Simulation summary

magnesium beryllium cadmium telluride MgBeCd2Te4 [Cm, #8], neutral Be vacancy, pure-element reservoirs, 48-atom supercell | HSE06 (remark: doubtful: it includes the strain energy of another functional's geometry) | defect formation energy 2.59 eV
cesium sodium molybdenum oxide Cs3NaMo2O8 [P-3m1, #164], neutral O vacancy (2-fold site), pure-element reservoirs, 28-atom supercell | PBEsol | defect formation energy 5.01 eV
In2S2Se, neutral S vacancy in a sheet, pure-element reservoirs, 35-atom supercell | PBEsol | defect formation energy 1.56 eV
In3Ga4AsSb6 [Cm, #8], neutral Sb vacancy (site 4 of 6), pure-element reservoirs, 42-atom supercell | SCAN+rVV10 (remark: doubtful: it includes the strain energy of another functional's geometry) | defect formation energy 2.93 eV
VTaC2 [P4mm], neutral Ta-on-V antisite (site 3 of 3), 48-atom cell, from the pure elements | r2SCAN+rVV10+SOC (remark: doubtful: it includes the strain energy of another functional's geometry) | defect formation energy -0.40 eV
indium gallium aluminum antimonide In3Ga4AlSb8 [Cm, #8], neutral Al antisite on the Ga site (site 3 of 4), pure-element reservoirs, 48-atom supercell | PET-OMat-S+D3(BJ) (machine-learned potential) | defect formation energy 0.06 eV
antimony sulfide, neutral Sb antisite on the S site (3-fold site) in a sheet, Sb-rich limit, 30-atom supercell | r²SCAN (remark: doubtful: it includes the strain energy of another functional's geometry) | defect formation energy 1.35 eV
Sc3NbPd12 intermetallic [P4/mmm, #123], neutral Sc vacancy (site 1 of 2), pure-element reservoirs, 32-atom supercell | PET-OMat-S (machine-learned potential) | defect formation energy 4.73 eV
La2ScFeO6 [P-1], neutral La vacancy, 30-atom cell, from the pure elements | PBEsol (remark: not the ground state) | defect formation energy 7.51 eV
WMo3Se7Te [Pm], neutral Mo vacancy (next to 6 Se), 24-atom cell, from the pure elements | MACE-MPA-0 (machine-learned potential) (remark: doubtful: it includes the strain energy of another functional's geometry) | defect formation energy 3.62 eV
barium iron rhodium phosphide BaFeRhP2 [I-4m2, #119], neutral Ba vacancy, pure-element reservoirs, 25-atom supercell | r2SCAN+rVV10 (remark: doubtful: it includes the strain energy of another functional's geometry) | defect formation energy 3.03 eV
tin silicide Sn3Si13 [R3m, #160], neutral Sn vacancy (site 2 of 3), Si-rich limit, 48-atom supercell | PBEsol (remark: doubtful) | defect formation energy 2.51 eV
LuScCu2O2Se2 [P4mm, #99], neutral Cu vacancy, pure-element reservoirs, 32-atom supercell | HSE06 (remark: doubtful: it includes the strain energy of another functional's geometry) | defect formation energy 0.58 eV
La2Pt3NiAl4 intermetallic [P-4m2, #115], neutral native Pt interstitial, pure-element reservoirs, 30-atom supercell | HSE06 (remark: doubtful: it includes the strain energy of another functional's geometry) | defect formation energy -1.11 eV
Ca3Pt7Zn2 [C2/m], neutral Pt vacancy (7-fold site), 36-atom cell, from the pure elements | r2SCAN+SOC (remark: doubtful: it includes the strain energy of another functional's geometry) | defect formation energy 2.03 eV
VNi6In intermetallic [P4/mmm, #123], neutral N at an interstitial site, pure-element reservoirs, 32-atom supercell | r2SCAN+rVV10 | defect formation energy 0.26 eV
FrBe2BO3F2 [R32, #155], neutral O vacancy, pure-element reservoirs, 36-atom supercell | LAK (remark: doubtful: it includes the strain energy of another functional's geometry) | defect formation energy 7.36 eV
Ga6P3AsSb2 [P3m1, #156], neutral Sb vacancy (site 2 of 2), pure-element reservoirs, 36-atom supercell | mBEEF (remark: doubtful: it includes the strain energy of another functional's geometry) | defect formation energy 2.29 eV
Sb6S2Se2Te5 [P-1, #2], neutral Sb antisite on the Se site, pure-element reservoirs, 30-atom supercell | rVV10 | defect formation energy 1.15 eV
Hf2ZrFe9 [R-3m], neutral Hf vacancy, 36-atom cell, from the pure elements | vdW-DF-C09 (remark: doubtful: it includes the strain energy of another functional's geometry) | defect formation energy 4.47 eV
Sn2AsTe [P-3m1, #164], neutral Sn antisite on the As site (site 1 of 2), pure-element reservoirs, 36-atom supercell | BEEF-vdW (remark: doubtful: it includes the strain energy of another functional's geometry) | defect formation energy 0.39 eV
lead iron tantalate [Amm2, #38], neutral O vacancy (next to 2 Ta), pure-element reservoirs, 30-atom supercell | HSE06 (remark: not the ground state; doubtful: it includes the strain energy of another functional's geometry) | defect formation energy 4.57 eV
Hf2STe3 [C2/m, #12], neutral Hf antisite on the Te site (site 2 of 3), pure-element reservoirs, 36-atom supercell | rVV10 | defect formation energy 3.74 eV
SrCa8Pd6 intermetallic [R-3, #148], neutral Pd vacancy, pure-element reservoirs, 30-atom supercell | PBEsol | defect formation energy 1.47 eV
TaCoAl2 intermetallic [P4/mmm, #123], neutral Co vacancy, pure-element reservoirs, 32-atom supercell | MS1 (remark: doubtful: it includes the strain energy of another functional's geometry) | defect formation energy 1.32 eV
magnesium zinc selenide MgZn6Se7 [R3m, #160], neutral Zn vacancy (site 3 of 6), pure-element reservoirs, 42-atom supercell | r2SCAN+rVV10 | defect formation energy 3.87 eV
BaMnS2O8 [R-3, #148], neutral Cu at an interstitial site, pure-element reservoirs, 36-atom supercell | r²SCAN | defect formation energy 4.69 eV
copper germanide Cu2Ge [P4/nmm, #129], neutral native Ge interstitial, Cu-rich limit, 24-atom supercell | BEEF-vdW (remark: doubtful: it includes the strain energy of another functional's geometry) | defect formation energy 1.70 eV
MgAu6 intermetallic [P4/mmm, #123], neutral Au vacancy (8-fold site), Mg-rich limit, 28-atom supercell | HSE06 (remark: doubtful: it includes the strain energy of another functional's geometry) | defect formation energy 0.59 eV
MgSc2InN [P4/mmm], neutral Sc vacancy, 30-atom cell, from the pure elements | r2SCAN+D3(BJ) | defect formation energy 3.56 eV
Ca2Ir3AuGe4 [P-4m2], neutral Au-on-Ge antisite (site 2 of 3), 30-atom cell, from the pure elements | rev-vdW-DF2 (remark: doubtful: it includes the strain energy of another functional's geometry) | defect formation energy 1.16 eV
Cu2HgSnS2Te2 [C2], neutral Hg vacancy, 32-atom cell, from the pure elements | r²SCAN | defect formation energy 0.95 eV